Simulation summary

Formula & Theory & Remark & Thermodynamic threshold (T = 0 K) [eV] \\
\hline
reaction SeCl(NiPr2)(g) + e⁻ → Se(NiPr2)(g) + Cl⁻(g) & ωB97M-V//ωB97X-D3(BJ) & not checked against measurements & -1.07 \\